Computed values

crystal  space group  case  method  remark  result
orthorhombic SrAlO(BO3)  Pccn  p-type transport  HSE06 + SOC  The holes are so heavy that they may hop rather than move in bands, which the calculation assumes  Seebeck coefficient (1e+18 cm⁻³ doping, 300 K) 749 μV/K; Seebeck coefficient (1e+19 cm⁻³ doping, 300 K) 551 μV/K; Seebeck coefficient (1e+20 cm⁻³ doping, 300 K) 353 μV/K; Seebeck coefficient (1e+21 cm⁻³ doping, 300 K) 161 μV/K
Y3Au3Sb4  I-43d  -  r2SCAN  -  peak center of the strongest Raman line 147 cm^-1; percent area of the most intense Raman band 28; Raman scattering efficiency S of the strongest mode 34000 ×10⁻⁹ per cm per sr; sum of the scattering efficiencies of all Raman lines 120000 ×10⁻⁹ per cm per sr; average ion-clamped dielectric constant 22.62